Computed values

monoclinic (P21/c) Hf0.5Zr0.5O2 with Gd on 12.5% of the cation sites, Ti on 6.25% of the cation sites and compensating vacancies on 3.12% of the O sites (stress-free, one quasi-random Hf13Zr13Gd4Ti2O62 cell) was studied in r2SCAN+rVV10 (remark: not checked against measurements), where its Hill bulk modulus equals 151 GPa and its Hill shear modulus equals 85 GPa.
monoclinic (P21/c) Hf0.5Zr0.5O2 with Ge on 9.38% of the cation sites (stress-free, one quasi-random Zr15Hf14Ge3O64 cell) was studied in r2SCAN+rVV10 (remark: not checked against measurements), where its Hill bulk modulus equals 213 GPa and its Hill shear modulus equals 90 GPa.
Within r2SCAN+rVV10, polar orthorhombic ZrO2 whose cation sites are 3.12% Ga and 3.12% Sc, with 1.56% of the O sites vacant to compensate (fully relaxed Zr30GaScO63 supercell, one special quasi-random structure) (remark: not checked against measurements) is found to have a Hill bulk modulus of 205 GPa and a Hill shear modulus of 98 GPa.
monoclinic (P21/c) HfO2 with Al on 6.25% of the cation sites and compensating vacancies on 1.56% of the O sites, with the dopants filling adjacent cation planes in turn, normal to the polar phase's c axis (stress-free, Hf30Al2O63 cell) was studied in r2SCAN+rVV10 (remark: not checked against measurements), where its Hill bulk modulus equals 177 GPa and its Hill shear modulus equals 90 GPa.